{"compound": "orthorhombic ScAl5", "space_group": "Cmmm", "method": "r²SCAN", "states at the Fermi level per eV per atom of its element (Sc 3d)": 0.45, "states at the Fermi level per eV per atom of its element (Al 3p)": 0.19}
{"compound": "Pa8TiS17", "space_group": "C2/m", "method": "r²SCAN", "states at the Fermi level per eV per atom of its element (Pa 6d)": 0.11, "states at the Fermi level per eV per atom of its element (Pa 5f)": 0.80, "states at the Fermi level per eV per atom of its element (Ti 3d)": 0.79, "states at the Fermi level per eV per atom of its element (S 3p)": 0.016}
{"compound": "CoS", "space_group": "P63/m", "method": "r²SCAN", "states at the Fermi level per eV per atom of its element (Co 3d)": 0.51, "states at the Fermi level per eV per atom of its element (S 3p)": 0.17}
{"compound": "orthorhombic TeSeBr", "space_group": "Cmcm", "method": "r2SCAN+rVV10", "states at the Fermi level per eV per atom of its element (Te 5s)": 0.006, "states at the Fermi level per eV per atom of its element (Te 5p)": 0.40, "states at the Fermi level per eV per atom of its element (Se 4p)": 0.26, "states at the Fermi level per eV per atom of its element (Br 4p)": 0.071}
{"compound": "hexagonal La6RuGe2", "space_group": "P-62m", "method": "r²SCAN", "states at the Fermi level per eV per atom of its element (La 5d)": 0.78, "states at the Fermi level per eV per atom of its element (La 4f)": 0.10, "states at the Fermi level per eV per atom of its element (Ru 4d)": 0.50, "states at the Fermi level per eV per atom of its element (Ge 4s)": 0.019, "states at the Fermi level per eV per atom of its element (Ge 4p)": 0.16}
{"compound": "tetragonal TiZn2Si", "space_group": "P4/mmm", "method": "r²SCAN", "states at the Fermi level per eV per atom of its element (Ti 3d)": 0.73, "states at the Fermi level per eV per atom of its element (Zn 3d)": 0.009, "states at the Fermi level per eV per atom of its element (Si 3p)": 0.097}
{"compound": "L12 TiPd3", "method": "r²SCAN", "states at the Fermi level per eV per atom of its element (Ti 3d)": 0.91, "states at the Fermi level per eV per atom of its element (Pd 4d)": 0.063}
{"compound": "monoclinic Sn6SbAs2Te3", "space_group": "C2/m", "method": "r2SCAN+rVV10", "states at the Fermi level per eV per atom of its element (Sn 5s)": 0.22, "states at the Fermi level per eV per atom of its element (Sn 5p)": 0.23, "states at the Fermi level per eV per atom of its element (Sb 5s)": 0.028, "states at the Fermi level per eV per atom of its element (Sb 5p)": 0.76, "states at the Fermi level per eV per atom of its element (As 4s)": 0.026, "states at the Fermi level per eV per atom of its element (As 4p)": 0.49}
{"compound": "orthorhombic HfCu5Zn7", "space_group": "Imm2", "method": "r²SCAN", "states at the Fermi level per eV per atom of its element (Hf 5d)": 1.77, "states at the Fermi level per eV per atom of its element (Cu 3d)": 0.12, "states at the Fermi level per eV per atom of its element (Zn 3d)": 0.011}
{"compound": "triclinic Sr4Bi11", "space_group": "P-1", "method": "r2SCAN+rVV10", "states at the Fermi level per eV per atom of its element (Sr 4d)": 0.28, "states at the Fermi level per eV per atom of its element (Bi 6s)": 0.032, "states at the Fermi level per eV per atom of its element (Bi 6p)": 0.47}
{"compound": "trigonal TiFe2P2", "space_group": "P-3m1", "method": "r²SCAN", "states at the Fermi level per eV per atom of its element (Ti 3d)": 0.79, "states at the Fermi level per eV per atom of its element (Fe 3d)": 1.00, "states at the Fermi level per eV per atom of its element (P 3p)": 0.11}
{"compound": "tetragonal Zr3Fe2", "space_group": "P4/mmm", "method": "r²SCAN", "states at the Fermi level per eV per atom of its element (Zr 4d)": 0.74, "states at the Fermi level per eV per atom of its element (Fe 3d)": 0.56}
{"compound": "monoclinic Pd5Cu2Au5", "space_group": "C2/m", "method": "r²SCAN", "states at the Fermi level per eV per atom of its element (Pd 4d)": 0.53, "states at the Fermi level per eV per atom of its element (Cu 3d)": 0.12, "states at the Fermi level per eV per atom of its element (Au 5d)": 0.12}
{"compound": "orthorhombic Ni2SiP", "space_group": "Pmmn", "method": "r²SCAN", "states at the Fermi level per eV per atom of its element (Ni 3d)": 0.64, "states at the Fermi level per eV per atom of its element (Si 3p)": 0.34, "states at the Fermi level per eV per atom of its element (P 3p)": 0.41}
{"compound": "U2MnC3", "space_group": "Immm", "method": "r²SCAN", "states at the Fermi level per eV per atom of its element (U 6d)": 0.16, "states at the Fermi level per eV per atom of its element (U 5f)": 1.16, "states at the Fermi level per eV per atom of its element (Mn 3d)": 0.33, "states at the Fermi level per eV per atom of its element (C 2p)": 0.11}
{"compound": "tetragonal Sr2Pd3AuBi4", "space_group": "P-4m2", "method": "r2SCAN+rVV10", "states at the Fermi level per eV per atom of its element (Sr 4d)": 0.29, "states at the Fermi level per eV per atom of its element (Pd 4d)": 0.28, "states at the Fermi level per eV per atom of its element (Au 5d)": 0.11, "states at the Fermi level per eV per atom of its element (Bi 6s)": 0.053, "states at the Fermi level per eV per atom of its element (Bi 6p)": 0.49}
{"compound": "tetragonal La2Ni3RuAs4", "space_group": "P-4m2", "method": "r²SCAN", "states at the Fermi level per eV per atom of its element (La 5d)": 0.27, "states at the Fermi level per eV per atom of its element (La 4f)": 0.058, "states at the Fermi level per eV per atom of its element (Ni 3d)": 0.25, "states at the Fermi level per eV per atom of its element (Ru 4d)": 0.72, "states at the Fermi level per eV per atom of its element (As 4s)": 0.022, "states at the Fermi level per eV per atom of its element (As 4p)": 0.17}
{"compound": "hexagonal LaNi2Pt3", "space_group": "P6/mmm", "method": "r²SCAN", "states at the Fermi level per eV per atom of its element (La 5d)": 0.29, "states at the Fermi level per eV per atom of its element (La 4f)": 0.052, "states at the Fermi level per eV per atom of its element (Ni 3d)": 0.93, "states at the Fermi level per eV per atom of its element (Pt 5d)": 0.56}
{"compound": "monoclinic CrTa2Te6", "space_group": "C2/m", "method": "r2SCAN+rVV10", "states at the Fermi level per eV per atom of its element (Cr 3d)": 0.16, "states at the Fermi level per eV per atom of its element (Ta 5d)": 0.77, "states at the Fermi level per eV per atom of its element (Te 5s)": 0.008, "states at the Fermi level per eV per atom of its element (Te 5p)": 0.21}
{"compound": "orthorhombic Mg6Ni2Ga", "space_group": "Immm", "method": "r²SCAN", "states at the Fermi level per eV per atom of its element (Ni 3d)": 0.54, "states at the Fermi level per eV per atom of its element (Ga 4s)": 0.055, "states at the Fermi level per eV per atom of its element (Ga 4p)": 0.54}
{"compound": "Zr6PdIn", "space_group": "I4/mmm", "method": "r²SCAN", "states at the Fermi level per eV per atom of its element (Zr 4d)": 0.73, "states at the Fermi level per eV per atom of its element (Pd 4d)": 0.11, "states at the Fermi level per eV per atom of its element (In 5s)": 0.016, "states at the Fermi level per eV per atom of its element (In 5p)": 0.40}
{"compound": "tetragonal Sm5Ir3", "space_group": "P4/ncc", "method": "r²SCAN", "states at the Fermi level per eV per atom of its element (Sm 5d)": 0.75, "states at the Fermi level per eV per atom of its element (Ir 5d)": 0.22}
{"compound": "monoclinic Cs3In2PuBr9", "space_group": "C2/m", "method": "r2SCAN+U", "states at the Fermi level per eV per atom of its element (In 5s)": 0.64, "states at the Fermi level per eV per atom of its element (In 5p)": 0.12, "states at the Fermi level per eV per atom of its element (Pu 6d)": 0.074, "states at the Fermi level per eV per atom of its element (Pu 5f)": 0.17, "states at the Fermi level per eV per atom of its element (Br 4p)": 0.11}
{"compound": "hexagonal Y2SnN", "space_group": "P63/mmc", "method": "r²SCAN", "states at the Fermi level per eV per atom of its element (Y 4d)": 0.45, "states at the Fermi level per eV per atom of its element (Sn 5s)": 0.015, "states at the Fermi level per eV per atom of its element (Sn 5p)": 0.17, "states at the Fermi level per eV per atom of its element (N 2p)": 0.026}
{"compound": "cubic NbWMo2", "space_group": "F-43m", "method": "r²SCAN", "states at the Fermi level per eV per atom of its element (Nb 4d)": 0.28, "states at the Fermi level per eV per atom of its element (W 5d)": 0.41, "states at the Fermi level per eV per atom of its element (Mo 4d)": 0.44}
{"compound": "rhombohedral Sc4Ru3Pt", "space_group": "R-3m", "method": "r²SCAN", "states at the Fermi level per eV per atom of its element (Sc 3d)": 0.40, "states at the Fermi level per eV per atom of its element (Ru 4d)": 0.32, "states at the Fermi level per eV per atom of its element (Pt 5d)": 0.10}
{"compound": "orthorhombic CuScZrSe4", "space_group": "Imma", "method": "r²SCAN", "states at the Fermi level per eV per atom of its element (Cu 3d)": 0.025, "states at the Fermi level per eV per atom of its element (Sc 3d)": 0.005, "states at the Fermi level per eV per atom of its element (Zr 4d)": 0.013, "states at the Fermi level per eV per atom of its element (Se 4p)": 0.014}
{"compound": "tetragonal SrLa2Mg3", "space_group": "P4/mmm", "method": "r²SCAN", "states at the Fermi level per eV per atom of its element (Sr 4d)": 0.97, "states at the Fermi level per eV per atom of its element (La 5d)": 1.24, "states at the Fermi level per eV per atom of its element (La 4f)": 0.13}
{"compound": "monoclinic Hf4Ti2C3P3", "space_group": "C2/c", "method": "r²SCAN", "states at the Fermi level per eV per atom of its element (Hf 5d)": 0.58, "states at the Fermi level per eV per atom of its element (Ti 3d)": 1.06, "states at the Fermi level per eV per atom of its element (C 2p)": 0.096, "states at the Fermi level per eV per atom of its element (P 3p)": 0.18}
{"compound": "Sc4ZrGa5", "space_group": "P4/mmm", "method": "r²SCAN", "states at the Fermi level per eV per atom of its element (Sc 3d)": 0.84, "states at the Fermi level per eV per atom of its element (Zr 4d)": 0.89, "states at the Fermi level per eV per atom of its element (Ga 4s)": 0.036, "states at the Fermi level per eV per atom of its element (Ga 4p)": 0.23}
{"compound": "monoclinic Y2RhZn3", "space_group": "Cm", "method": "r²SCAN", "states at the Fermi level per eV per atom of its element (Y 4d)": 0.95, "states at the Fermi level per eV per atom of its element (Rh 4d)": 0.42, "states at the Fermi level per eV per atom of its element (Zn 3d)": 0.010}
{"compound": "tetragonal LaCu2SbAs", "space_group": "P4/nmm", "method": "r²SCAN", "states at the Fermi level per eV per atom of its element (As 4p)": 0.35}